First-principles data

wurtzite Ga₀.₇₅Sc₀.₂₅N doped with 2.08% B on the cation sites, zero pressure, one Ga₃₅Sc₁₂BN₄₈ SQS by HSE06 (remark: the same calculation in r2SCAN+rVV10 missed its lab check) => high-frequency relative permittivity ε∞ perpendicular to c 5.32, optical dielectric constant along the c-axis 5.47
wurtzite AlN with Mg on 25% of the cation sites and Ta on 12.5% of the cation sites, (0001) film at -1% biaxial strain, one quasi-random Al30Mg12Ta6N48 cell by r²SCAN (remark: the same calculation in r2SCAN+rVV10 missed its lab check) => high-frequency relative permittivity ε∞ perpendicular to c 4.72, optical dielectric constant along the c-axis 5.06